First-principles data

When the (311) facet of cubic Ca2Sn [Fm-3m] (11.3 Å film) is calculated with PET-OMAD-S (machine-learned potential), the surface energy per unit area is 0.89 J/m².
When the (110) facet of LaTa2Fe3 [P4/mmm] (6.4 Å film) is calculated with hybrid DFT (HSE06) (remark: doubtful: it includes the strain energy of another functional's geometry), the surface energy per unit area is 0.59 J/m².
When the (0001) facet of ZrZn3 [P6_3/mmc] (10.8 Å film) is calculated with PET-OMat-S (machine-learned potential), the surface energy per unit area is 1.36 J/m².
When the (110) facet of MoRu2Al [P4/mmm] (4.2 Å film) is calculated with vdW-DF3-opt1 (remark: doubtful: it includes the strain energy of another functional's geometry), the surface energy per unit area is 2.66 J/m².
We ran MS-B86bl on the (110) facet of TiTaNbIr [F-43m] (6.7 Å film) (remark: doubtful: it includes the strain energy of another functional's geometry) and found that its surface energy per unit area is 2.59 J/m².
When the (001) facet of Mn2VS4 [C2/m] (10.4 Å film) is calculated with hybrid DFT (HSE06) (remark: doubtful: it includes the strain energy of another functional's geometry), the surface energy per unit area is 1.05 J/m².
When the (11-20) facet of MnFePdNi [P3m1] (3.8 Å film) is calculated with SevenNet-0 (machine-learned potential), the surface energy per unit area is 1.69 J/m².
We ran r2SCAN+rVV10 on the (010) facet of Sr2PbSnO6 [P2_1/c] (5.9 Å film) and found that its surface energy per unit area is 1.24 J/m².
We ran WC on the (001) facet of Fe4Zn3 [I4/mmm] (10.0 Å film) (remark: doubtful: it includes the strain energy of another functional's geometry) and found that its surface energy per unit area is 1.65 J/m².
We ran hybrid DFT (HSE06) on the (001) facet of RuAsSe [P2_1] (8.5 Å film) (remark: doubtful: it includes the strain energy of another functional's geometry) and found that its surface energy per unit area is 1.10 J/m².
We ran MACE-MPA-0 (machine-learned potential) on the (100) facet of ZnO [Pnma] (8.5 Å film) and found that its surface energy per unit area is 0.60 J/m².
We ran optB88-vdW on the (100) facet of NbVB [I4/mmm] (4.9 Å film) (remark: doubtful: it includes the strain energy of another functional's geometry) and found that its surface energy per unit area is 3.38 J/m².
When the (11-20) facet of In4PSb3 [R3m] (4.5 Å film) is calculated with hybrid DFT (HSE06) (remark: doubtful: it includes the strain energy of another functional's geometry), the surface energy per unit area is 0.34 J/m².
We ran PBEsol+U on the (001) facet of KNaZnO2 [C2/c] (8.9 Å film) (remark: doubtful: it includes the strain energy of another functional's geometry) and found that its surface energy per unit area is 0.51 J/m².
We ran rSCAN on the (10-11) facet of hexagonal La2O3 (8.9 Å film) (remark: doubtful: it includes the strain energy of another functional's geometry) and found that its surface energy per unit area is 1.22 J/m².
When the (010) facet of Pt3Pd2Ga [C2/m] (8.4 Å film) is calculated with DFT (r2SCAN), the surface energy per unit area is 1.81 J/m².
When the (100) surface of CaLa2Ru [C2/m] (12.6 Å film) is calculated with hybrid DFT (HSE06) (remark: doubtful: it includes the strain energy of another functional's geometry), the surface energy per unit area is 0.39 J/m².
When the (100) facet of Ag2GaBS4 [I-4] (8.2 Å film) is calculated with r2SCAN+rVV10, the surface energy per unit area is 0.82 J/m².
We ran hybrid DFT (HSE06) on the (100) facet of CrP2 [C2/m] (10.6 Å film) (remark: doubtful: it includes the strain energy of another functional's geometry) and found that its surface energy per unit area is 1.74 J/m².
We ran DFT-PBEsol on the (11-20) facet of TiMoAlC [P6_3mc] (6.0 Å film) and found that its surface energy per unit area is 2.85 J/m².
We ran BLYP on the (110) surface of Y5Ir4Ni [P4/mmm] (7.1 Å film) (remark: doubtful: it includes the strain energy of another functional's geometry) and found that its surface energy per unit area is 1.08 J/m².
We ran DFT-PBEsol on the (10-10) facet of Ru3Co2 [P-3m1] (6.8 Å film) and found that its surface energy per unit area is 2.96 J/m².
When the (100) facet of BaMg2O3 [Immm] (7.1 Å film) is calculated with r2SCAN+D3(BJ) (remark: doubtful: it includes the strain energy of another functional's geometry), the surface energy per unit area is 1.54 J/m².
When the (100) surface of Fr2TaOCl5 [I4mm] (7.1 Å film) is calculated with PET-MAD-S 1.6 (machine-learned potential), the surface energy per unit area is 0.16 J/m².
We ran PET-OMAD-S (machine-learned potential) on the (110) facet of Mg4La2PtAg [Amm2] (3.9 Å film) and found that its surface energy per unit area is 0.77 J/m².
When the (100) facet of BaMg2As2 [I4/mmm] (17.2 Å film) is calculated with PET-OMat-S (machine-learned potential), the surface energy per unit area is 0.78 J/m².
When the (100) facet of In4GeS3 [Pmmn] (8.3 Å film) is calculated with r2SCAN+SOC (remark: doubtful: it includes the strain energy of another functional's geometry), the surface energy per unit area is 0.37 J/m².
We ran DFT-PBEsol on the (010) facet of Ca2Pt2Cd [Immm] (5.8 Å film) and found that its surface energy per unit area is 1.15 J/m².
When the (100) facet of YScSi [I4/mmm] (8.3 Å film) is calculated with hybrid DFT (HSE06) (remark: doubtful: it includes the strain energy of another functional's geometry), the surface energy per unit area is 1.39 J/m².
When the (100) facet of WPd3 [I4/mmm] (3.8 Å film) is calculated with WC (remark: doubtful: it includes the strain energy of another functional's geometry), the surface energy per unit area is 2.34 J/m².
When the (100) surface of SrPt2GaAl [I-4m2] (8.4 Å film) is calculated with MACE-MPA-0 (machine-learned potential), the surface energy per unit area is 0.94 J/m².
We ran HISS on the (11-20) surface of MgTi5 [P-6m2] (5.8 Å film) (remark: doubtful: it includes the strain energy of another functional's geometry) and found that its surface energy per unit area is 1.82 J/m².